Calculated properties

4H-silicon carbide, phosphorus–beryllium complex (P$_{\mathrm{C}}$–Be$_{\mathrm{Si}}$), 4H polytype, charge -1, on the Si site with 4 C at 1.89 to 1.90 Å and the C site with 4 Si at 1.89 Å, atom: Si with 3 C at 1.86 to 1.87 Å and 1 P at 2.14 Å, 2.1 Å from the defect by PBEsol ΔSCF on r2SCAN geometries (remark: such values missed their lab check; the frozen core may make Si's shifts 10 to 20% too large) → Si 2p binding energy shift with respect to the corresponding site in the pristine bulk -0.52 eV, Si 2p binding energy minus its site-averaged value in the defect-free lattice -0.50 eV
Si$_3$N$_4$/Al$_{0.25}$Ga$_{0.75}$N (polar faces), Si atom (bonded to 4 N at 1.66 to 1.86 Å; 3.1 Å from the defect's centre; 3.2 Å into the amorphous Si3N4 from the interface at the metal face (0001) of Al0.25Ga0.75N) at an N vacancy (charge +3; 5.3 Å into the amorphous Si3N4 from the interface at the N face (000-1) of Al0.25Ga0.75N) in a stack by PBEsol ΔSCF on HSE06 geometries (remark: atoms' shifts narrowly missed their lab check; one small model of the interface; includes a wider rearrangement of the stack; atoms move off their sites; the frozen core made Si's shifts 12% too large in test molecules) → Si 2p XPS peak shift toward higher binding energy from the average position inside the amorphous Si$_3$N$_4$ before the defect is introduced 1.40 eV, initial-state contribution to the Si 2p core-level shift relative to the mean line position inside defect-free amorphous Si$_3$N$_4$ 1.45 eV, core-hole relaxation contribution to the Si 2p chemical shift vs. the defect-free a-Si$_3$N$_4$ interior average -0.05 eV
monoclinic zirconia, strontium–silicon complex (Sr$_{\mathrm{Zr}}$–Si$_{\mathrm{Zr}}$), charge -2, atom: Si with 4 O at 1.61 to 1.69 Å, part of the defect by r2SCAN ΔSCF (remark: such values missed their lab check; the frozen core may make Si's shifts 10 to 20% too large) → Si 2p core-level binding energy shift relative to substitutional Si on the Zr site in charge state 0 -0.67 eV, initial-state contribution to the Si 2p core-level shift relative to substitutional Si on the Zr site in charge state 0 -0.76 eV, core-hole screening contribution to the Si 2p binding-energy shift with respect to substitutional Si_Zr with charge 0 0.09 eV
o-Hf$_{0.5}$Zr$_{0.5}$O$_2$(100) on a-SiO$_2$, Si atom (bonded to 1 H at 1.42 Å and 3 O at 1.61 to 1.66 Å; bonded to the added H; 1.1 Å into the amorphous SiO2 from the interface) at an O vacancy with added 2 H (charge 0; 0.3 Å into the amorphous SiO2 from the interface) in a stack by HSE06 ΔSCF (remark: atoms' shifts narrowly missed their lab check; one small model of the interface; the alloy is an ordered stand-in; atoms move off their sites; the frozen core made Si's shifts 12% too large in test molecules) → ΔBE (Si 2p, same atom, with defect minus without) -0.45 eV
SiO2 on Si(001), Si atom (bonded to 1 Br at 2.22 Å and 3 Si at 2.32 to 2.40 Å; bonded to the added Br; 0.9 Å into the Si from the interface) at a Si dangling bond (backed by three Si, a model of the Pb1 centre) with added Br (charge 0; at the interface) in a stack by r2SCAN ΔSCF on HSE06 geometries (remark: atoms' shifts narrowly missed their lab check; one small model of the interface; the frozen core made Si's shifts 12% too large in test molecules) → ΔBE (Si 2p, same atom, with defect minus without) 0.57 eV
HfSiO$_4$ (hafnium silicate) [#141], silicon–fluorine complex (Si$_{\mathrm{Hf}}$–F$_{\mathrm{O}}$), charge +1, atom: Si with 5 O at 1.70 to 1.99 Å and 1 Si at 2.55 Å, part of the defect by PBEsol ΔSCF on r2SCAN geometries (remark: such values missed their lab check; the frozen core may make Si's shifts 10 to 20% too large) → Si 2p core-level shift (CLS) referenced to the ideal bulk crystal 2.52 eV
SiO2 on the polar faces of 4H-SiC (model 4), Si atom (bonded to 3 C at 1.84 to 1.87 Å and 1 O at 1.85 Å; bonded to the added O; 3.3 Å into the 4H-SiC from the interface at the Si face (0001) of 4H-SiC) at a regular C-C bond with added O (charge +2; 0.9 Å into the 4H-SiC from the interface at the Si face (0001) of 4H-SiC) in a stack by HSE06 ΔSCF (remark: atoms' shifts narrowly missed their lab check; one small model of the interface; atoms move off their sites; the passivant doesn't stay bonded at the defect; a bond of the stack has broken; the named bond stays whole, and another breaks; the frozen core made Si's shifts 12% too large in test molecules) → ΔBE (Si 2p, same atom, with defect minus without) 1.99 eV
hexagonal lanthanum oxide, yttrium–silicon complex (Y$_{\mathrm{La}}$–Si$_{\mathrm{La}}$), charge +1, atom: Si with 4 O at 1.64 to 1.68 Å, part of the defect by PBEsol ΔSCF on r2SCAN geometries (remark: such values missed their lab check; the frozen core may make Si's shifts 10 to 20% too large) → Si 2p core-level binding energy shift relative to substitutional Si on the La site in charge state +1 -0.03 eV
atomistic model 2 of the all-amorphous SiO$_2$-on-InGaZnO$_4$ stack, Si atom (bonded to 1 F at 1.57 Å and 3 O at 1.59 to 1.61 Å; bonded to the added F; 3.7 Å into the amorphous SiO2 from the interface) at an O vacancy with added 2 F (charge 0; 5.3 Å into the amorphous SiO2 from the interface) in a stack by HSE06 ΔSCF (remark: atoms' shifts narrowly missed their lab check; one small model of the interface; the frozen core made Si's shifts 12% too large in test molecules) → Si 2p XPS peak shift toward higher binding energy from the average position inside the amorphous SiO$_2$ before the defect is introduced 0.13 eV
Si(001)–Si$_4$O$_5$N$_2$ interface, Si atom (bonded to 4 O at 1.62 to 1.63 Å; 1.8 Å from the defect's centre; 4.2 Å into the amorphous Si4O5N2 from the interface) at an N vacancy (charge 0; spin moment 1 μB; 3.0 Å into the amorphous Si4O5N2 from the interface) in a stack by HSE06 ΔSCF (remark: atoms' shifts narrowly missed their lab check; one small model of the interface; the mean of any spin-split line; atoms move off their sites; the frozen core made Si's shifts 12% too large in test molecules; includes this model's interface dipole) → Si 2p binding energy shift with respect to the average in the interior of defect-free silicon 3.55 eV
SiO$_2$ on Si$_{0.5}$Ge$_{0.5}$(001) biaxially strained to the Si lattice constant, Si atom (bonded to 1 O at 1.66 Å, 2 Si at 2.36 to 2.61 Å and 1 Ge at 2.40 Å; 1.4 Å from the defect's centre; 0.8 Å into the Si0.5Ge0.5 from the interface) at an O vacancy (charge 0; 0.4 Å into the Si0.5Ge0.5 from the interface) in a stack by PBEsol ΔSCF on HSE06 geometries (remark: atoms' shifts narrowly missed their lab check; one small model of the interface; the alloy is an ordered stand-in; the frozen core made Si's shifts 12% too large in test molecules) → ΔBE (Si 2p, same atom, with defect minus without) -0.57 eV, initial-state contribution to the Si 2p core-level shift relative to the same atom without the defect -0.09 eV, final-state (screening) contribution to the Si 2p binding energy shift relative to the same atom in the defect-free structure -0.48 eV
SiO$_2$/Si$_3$N$_4$, Si atom (bonded to 1 O at 1.65 Å, 2 N at 1.72 to 1.73 Å and 1 Si at 2.30 Å; 1.4 Å from the defect's centre; 1.2 Å into the amorphous Si3N4 from the interface) at an O vacancy (charge 0; 0.2 Å into the amorphous SiO2 from the interface) in a stack by r2SCAN ΔSCF on HSE06 geometries (remark: atoms' shifts narrowly missed their lab check; one small model of the interface; the frozen core made Si's shifts 12% too large in test molecules) → Si 2p XPS peak shift toward higher binding energy from the average position inside the amorphous Si$_3$N$_4$ before the defect is introduced -0.37 eV
SiO2 on GaN(1-100), Si atom (bonded to 3 O at 1.61 to 1.63 Å and 1 Si at 2.41 Å; 1.2 Å from the defect's centre; 4.6 Å into the amorphous SiO2 from the interface) at an O vacancy (charge 0; 4.3 Å into the amorphous SiO2 from the interface) in a stack by HSE06 ΔSCF (remark: atoms' shifts narrowly missed their lab check; one small model of the interface; the frozen core made Si's shifts 12% too large in test molecules) → ΔBE (Si 2p, same atom, with defect minus without) -0.73 eV
HfO2 on Si(001), Si atom (bonded to 3 Si at 2.31 to 2.36 Å and 1 Sb at 2.62 Å; bonded to the added Sb; 2.0 Å into the Si from the interface) at a Si dangling bond (backed by two Si and one O) with Sb in place of the Si (charge 0; 0.1 Å into the Si from the interface) in a stack by r2SCAN ΔSCF on HSE06 geometries (remark: atoms' shifts narrowly missed their lab check; one small model of the interface; the frozen core made Si's shifts 12% too large in test molecules) → ΔBE (Si 2p, same atom, with defect minus without) 0.12 eV
Si (silicon), antimony–platinum complex (Sb$_{\mathrm{Si}}$–Pt$_{\mathrm{Si}}$), charge +1, atom: Si with 1 Pt at 2.34 Å and 3 Si at 2.35 to 2.38 Å, 2.3 Å from the defect by r2SCAN ΔSCF (remark: such values missed their lab check; one k-point can split like atoms by about 0.3 eV; the frozen core may make Si's shifts 10 to 20% too large; less sure, as charge may have moved towards the hole) → Si 2p core-level shift (CLS) referenced to the ideal bulk crystal 0.46 eV, final-state contribution to the Si 2p core-level shift relative to the perfect crystal -0.17 eV
cubic yttrium oxide, silicon–fluorine complex (Si$_{\mathrm{Y}}$–F$_{\mathrm{O}}$), charge +2, on the Y site with 6 O at 2.25 to 2.33 Å, atom: Si with 4 O at 1.68 to 1.69 Å, part of the defect by HSE06 ΔSCF on r2SCAN geometries (remark: such values missed their lab check; the frozen core may make Si's shifts 10 to 20% too large) → Si 2p core-level binding energy shift relative to substitutional Si on the Y site in charge state +1 0.24 eV